Simulation summary

When NbNiCo4 (space group F-43m) is calculated with WC, the density of states within about 0.2 eV of the Fermi level is 1.736 states/eV per atom, the spin polarisation near the Fermi level is -66.42 % and the largest spin moment on one atom is 0.944 μB.